Calculated properties

According to r²SCAN+rVV10, the reaction Si-H + HBr → Si-Br + H2 of one molecule with one Si-H bond in H12Si108 model of a-Si:H with 10% H (at one 1.5 Å bond picked as typical, with the attacked Si bonded to H at 1.50, Si at 2.33, Si at 2.35 and Si at 2.48 Å, and the leaving H to 1 Si, before the molecule comes) (remark: a learned potential made the glass) has a Bader charge of the attacked Si of 0.65 e and a Bader charge of the leaving H of -0.62 e.
At the LAK on r²SCAN geometries level, an In atom (neighbours O at 2.13, 2.17, 2.19, 2.22 and 2.33 Å; H at 1.91 Å; nearest metal In at 3.25 Å; 1.91 Å from the defect) at an O vacancy holding one H (charge +1; as H on metal; the missing O was bonded to 4 In; nearest metals In at 2.1 Å, In at 2.1 Å, In at 2.4 Å, In at 2.5 Å and In at 3.5 Å) in amorphous In2O3 (remark: such values missed their lab check, which had only other elements; a learned potential made the glass) shows a quadrupole coupling C_Q of ¹¹⁵In of -153 MHz and a field-gradient asymmetry η of 0.78.
At the r²SCAN ΔSCF on r²SCAN+rVV10 geometries level, an O atom (in C4H13N2OSn; bonded to H and Sn, and to Zn of the surface; donating an H bond to O) of the adsorbed product of the step O-Sn(NMe2)3* + H2O → O-Sn(NMe2)2(OH)* + HNMe2 (earlier: Sn(NMe2)4 binds at O-H and loses NMe2 as HNMe2) on hydroxylated wurtzite ZnO(0001) (5.6 bridging OH/nm²) (0.92 nm⁻² coverage) (remark: not checked against measurements; the slab has an unscreened polarization field; the product may have lower forms) shows a core-level O 1s binding-energy shift (relative to O bonded to 2 H in gaseous H2O) of -5.68 eV, an initial-state part of the O 1s shift (relative to O bonded to 2 H in gaseous H2O) of -2.04 eV and a final-state (screening) part of the O 1s shift (relative to O bonded to 2 H in gaseous H2O) of -3.64 eV.
According to DD-r²SCAN, Cl_P in GaP (gallium phosphide) (total spin moment of 0 μB in the +2 charge state and 1 μB in the +1 charge state) (remark: one charge is never the lowest (negative U)) has a transition level above valence band (+2/+1) of 1.66 eV and a transition level below conduction band (+2/+1) of 0.69 eV.
According to DFT-HSE06, P on Si's site next to interstitial H in ZrSiO4 [I41/amd] (charge -1, spin 1/2, about C1 symmetry, nucleus: O with 1 P at 1.58 Å and 2 Zr at 2.25 to 2.36 Å, 2.36 Å from the atom with the most spin) (remark: this charge is never the stable one) has a principal ¹⁷O hyperfine value (smallest in size) of 1.55 MHz, a principal ¹⁷O hyperfine value (middle in size) of 5.45 MHz, a principal ¹⁷O hyperfine value (largest in size) of 6.15 MHz and a core-polarization part of the isotropic ¹⁷O hyperfine coupling of 0.40 MHz.
According to RPBE//r²SCAN+rVV10, the etch step (*O)SiF3 + HF(g) + HF(g) → *OH + HF(g) + SiF4(g) (HF breaking the last Si-O back bond, with a second HF as the proton's relay; once the site has reacted with 2 HF; the site also has a dative bond to *NH2) on Si2N2O (amorphous, surface groups per nm²: 1.7 NH2, 3.4 OH, 3.4 NH) (at the Si initially bonded to F at 1.64, 1.64 and 1.67 Å, N at 1.75 Å and O at 1.77 Å, breaking its 1.77 Å bond, 1.18 nm² cell) (remark: not checked against measurements; its edge-sharing tetrahedra may be unusually reactive; one patch of a glass that a learned potential made; one site of one small amorphous model; the by-product is still bonded; the reference surface relaxed to a lower form; the surface is metastable, as it has a lower form) has a reaction energy (from the separated reactants to the adsorbed products, before desorption) of -0.74 eV and a desorption energy of both gaseous products of -0.51 eV.
At the harmonic transition-state theory on rev-vdW-DF2 level, SiH4(a) → SiH3(a) + H(a) on Si-terminated t-MoSi2(112) predosed to a coverage of 8.1 Cl atoms/nm² (slab area 1.24 × 10⁻¹⁴ cm² per cell) (remark: this method missed its lab check on clean surfaces' barriers; the layer has a lower arrangement that the search missed; the surface itself rearranges; the layer rearranges into a higher form than its reference, and a lower one may exist; may include a further rebuilding of the surface; a lower path, on which other bonds change too, may exist) shows a log10 of the reaction probability per collision from the gas (300 °C, if the layer doesn't block it) of -12.1.
At the DFT-HSE06 level, an O vacancy with added 2 H near the interface of amorphous Al2O3 on β-Ga2O3(-201) (3.1 Å into the amorphous Al2O3 from interface 1) (remark: one site in one model; a lower structure may be missing; its depth differs with its charge; not checked against measurements) shows a binding energy (positive if bound) relative to 2 separate atoms of interstitial H 5.3 Å into the amorphous Al2O3 (Fermi level at the CBM of β-Ga2O3) of 0.50 eV.
At the r²SCAN+rVV10 level, rock salt ZnS with Cd on 50% of the cation sites (stress-free, one quasi-random Zn24Cd24S48 cell) shows a mean Bader charge of Zn of 0.99 e, a mean Bader charge of Cd of 1.00 e and a mean Bader charge of S of -1.00 e.
According to optB86b-vdW on r²SCAN geometries, Re on Ti's site in Ti2N [P42/mnm] (rich limits set by the pure elements or spontaneous vacancies, ignoring other compounds) (remark: not checked against measurements) has a solution energy (Ti-rich, Re from bulk Re) of 1.74 eV and a solution energy (N-rich, Re from bulk Re) of -0.44 eV.
According to r²SCAN+rVV10//rev-vdW-DF2, CH3O on CO-precovered Ir(111) (3.9 CO/nm²) (slab area 1.03 × 10⁻¹⁴ cm² per cell) (remark: the same calculation in rev-vdW-DF2 missed its lab check on clean surfaces) has a formation energy (against CH4(g), H2O(g) and H2(g)) of 1.23 eV and a change in adsorption energy from the clean surface (positive if weaker) of 0.14 eV.
At the PBEsol ΔSCF on r²SCAN+rVV10 geometries level, a C atom (in C8H17CoN2; bonded to 3 H and C; C-C 1.50 Å) of the adsorbed product of the step O-H* + Co(iPr-amd)2 → O-Co(iPr-amd)* + HiPr-amd (iPr-amd = N,N'-diisopropylacetamidinato) on α-cristobalite SiO2(101) surface with 4.9 single silanol groups per nm² (0.61 nm⁻² coverage) (remark: its lab check passed, but had no case like this; the product may have lower forms) shows a core-level C 1s binding energy (from the vacuum level of the adsorbate-free surface, calibrated to one measured line) of 290.90 eV.